DFT results

Sr6Sc2Al4O15 in C2; r²SCAN; Al–O nearest-neighbor distance 1.73 angstrom; Sc–O nearest-neighbor distance 2.07 angstrom; Sr–O nearest-neighbor distance 2.35 angstrom
Rb2CeZn3F12 in R-3m; r2SCAN shifted to the HSE06 gap; refractive index at 589 nm (E ⊥ c) 1.57; refractive index nc at 589 nm 1.54
ScNi3 in Pm-3m; r²SCAN; Bader volume averaged over Sc sites 9.2 Å3; Bader volume averaged over Ni sites 13.4 Å3
Ba2AgAuSb2 in P-6m2; r2SCAN+rVV10; modulus of rigidity (G) 30.6 GPa; tensile modulus 76.2 GPa; lateral contraction ratio ν 0.24; crystallographic density Dx 7.38 g/cm^3; bulk modulus −V(∂P/∂V) 46.8 GPa; universal anisotropic index 0.31
Gd6SeO12 in R-3; r²SCAN; CBM effective mass 1.10 m_0
MoCr4Ga in F-43m; r²SCAN; 11 component of the elastic stiffness tensor in Voigt notation 360 GPa; 12 component of the elastic stiffness tensor in Voigt notation 180 GPa; 44 component of the elastic stiffness tensor in Voigt notation 113 GPa
Ba2CuAuN in P4/mmm; r2SCAN+rVV10; volume per atom 23.9 Å³/atom
Ca8Bi5At in I-4; r2SCAN+rVV10; mean net atomic charge of Ca from Bader analysis 1.38 e; mean net atomic charge of Bi from Bader analysis -2.01 e; mean net atomic charge of At from Bader analysis -0.94 e
Li2AgRuCl8 in P2/m; r²SCAN; mh* at 3° from [101] 0.45 m_0; hole effective mass along the b axis 2.5 m_0; [10−1] hole mass 17 m_0
Ba2PbTeO6 in C2/m; r²SCAN; m* of holes at 4° from the c-axis 0.66 m_0; hole effective mass along the b axis 0.68 m_0; effective hole mass along a direction tilted 4° from the normal to the b–c plane 2.5 m_0
Ca2IrIn8 in P4/mmm; r²SCAN; bare conduction-electron plasma energy Ep 4.74 eV; minimum unscreened plasma energy over polarizations 3.82 eV; first (lowest) plasmon energy 11.86 eV; quasi-static Q_LSPR (−ε1/ε2) at 633 nm 0.66; fraction of incident sunlight absorbed by an opaque specimen 27 %; luminous transmittance T_lum for a 10 nm thin film 18 %
YNi3ZnB in P6/mmm; r²SCAN; principal component of the electric field gradient at the zinc site -5.36 ×10²¹ V/m²; (Vxx − Vyy)/Vzz at the Zn site 0.00; absolute value of the nuclear quadrupole coupling constant of zinc 15.8 MHz; highest Zn NQR frequency 4.74 MHz; principal component of the electric field gradient at the boron site -0.23 ×10²¹ V/m²; (Vxx − Vyy)/Vzz at the B site 0.00